Computed values

Calculations on BF3 adsorbed on dried amorphous SiO2, with strained, exposed Si and 1.4 free OH per nm² (coverage 0.69 per nm², intact) with rev-vdW-DF2//r²SCAN+rVV10 (remark: the same calculation in r2SCAN+rVV10 missed its lab check; one small patch, and a learned potential made the glass; the surface is metastable, as it has a lower form; at best metastable, as a reacted form is lower in r2SCAN+rVV10) yield an adsorption energy E_ads (negative = exothermic) of -0.59 eV. With ωB97M-V//r²SCAN+rVV10, we obtain for HfI4 on Si0.5Ge0.5(100)-(2×1):H, one H on every dimer atom (molecular adsorption, coverage 0.82 nm⁻²) (remark: not checked against measurements; one random arrangement of the alloy) an adsorption energy E_ads (negative = exothermic) of -0.70 eV. Calculations on MgCp2 adsorbed on Si(111), with one CH3 on each top Si atom (coverage 0.87 per nm², intact) with r²SCAN+rVV10 (remark: not checked against measurements) yield an adsorption energy E_ads (negative = exothermic) of -0.37 eV. With RPBE//rev-vdW-DF2, we obtain for AlH3(N(CH3)3) adsorbed on Ru(0001) precovered with 13.8 Al per nm² (surface cell area 1.02 nm²) (remark: the same calculation in rev-vdW-DF2 missed its lab check on clean surfaces; an adsorbed state may be short-lived) an E_ads (negative if bound) of -0.10 eV. Calculations on Zn(C2H5)2 adsorbed on Mo(110) with rev-vdW-DF2 (remark: this method missed its lab check; some starts fell apart, so it may be short-lived) yield an E_ads (negative if bound) of -1.69 eV and a formation energy relative to Zn(s), CH4(g) and H2(g) of 2.06 eV. With ωB97M-V//r²SCAN+rVV10, we obtain for RuCp2 adsorbed on bare rutile TiO2(110) (coverage 0.87 per nm², intact) (remark: not checked against measurements; depends on the slab's thickness) an adsorption energy E_ads (negative = exothermic) of -0.94 eV. Calculations on O atom adsorbed on the clean W(110) surface (adsorbate loading of 0.88 per nm²) with r²SCAN+rVV10 (remark: this method missed its lab check) yield an adsorption energy E_ads (negative = exothermic) of -7.31 eV and an adsorption energy per half O2 molecule consumed, free O2 as reference of -4.48 eV. Calculations on HfCl4 adsorbed on bare Rh(111) (coverage 1.01 per nm², intact) with vdW-DF2 (remark: the same calculation in r2SCAN+rVV10 missed its lab check) yield an adsorption energy E_ads (negative = exothermic) of -1.21 eV. With HSE06-D3//r²SCAN+rVV10, we obtain for WCl5 on hydroxylated monoclinic ZrO2(-111) with 4.5 bridging OH per nm² (molecular adsorption, coverage 0.75 nm⁻²) (remark: not checked against measurements; a bond of the surface opens) an adsorption energy E_ads (negative = exothermic) of -3.80 eV. Calculations on atomic O adsorbed on GaN(10-10), with one F on each top Ga and one H on each top N (adsorbate loading of 1.01 per nm²) with rev-vdW-DF2//r²SCAN+rVV10 (remark: not checked against measurements; a bond of the surface opens) yield an adsorption energy E_ads (negative = exothermic) of -2.48 eV and an adsorption energy per half O2 molecule consumed, free O2 as reference of 0.60 eV. With rev-vdW-DF2//r²SCAN+rVV10, we obtain for 3-hexyne adsorbed on amorphous HfO2 with 6.7 OH per nm² (coverage 0.84 per nm², intact) (remark: not checked against measurements; one small patch, and a learned potential made the glass) an adsorption energy E_ads (negative = exothermic) of -0.77 eV. With rev-vdW-DF2, we obtain for tBuCOOH adsorbed on bare TiN(100) (coverage 0.86 per nm², intact) (remark: the same calculation in r2SCAN+rVV10 missed its lab check; at best metastable, as a reacted form is lower in r2SCAN+rVV10) an adsorption energy E_ads (negative = exothermic) of -1.01 eV. Calculations on H2O/fluorinated α-Al2O3(0001) (15.3 bridging F nm⁻²) (molecular adsorption, coverage 0.73 nm⁻²) with rev-vdW-DF2//r²SCAN+rVV10 (remark: not checked against measurements) yield an adsorption energy E_ads (negative = exothermic) of -0.12 eV. Calculations on H2 on F-precovered Ir(111) (13.6 F/nm²) (surface cell area 1.03 nm²) with RPBE//rev-vdW-DF2 (remark: the same calculation in rev-vdW-DF2 missed its lab check on clean surfaces) yield an E_ads (negative if bound) of -0.48 eV. Calculations on MoF6 adsorbed on a β-Si3N4(0001) surface terminated with 6.0 OH nm⁻² and 6.0 NH nm⁻² (molecular adsorption, coverage 0.67 nm⁻²) with r²SCAN+rVV10 (remark: not checked against measurements; the surface is metastable, as it has a lower form; a bond of the surface opens) yield an adsorption energy E_ads (negative = exothermic) of -0.64 eV. With HSE06-D3//r²SCAN+rVV10, we obtain for NF3 on an isolated h-BN monolayer (no support) (molecular adsorption, coverage 0.74 nm⁻²) (remark: not checked against measurements) an adsorption energy E_ads (negative = exothermic) of -0.11 eV.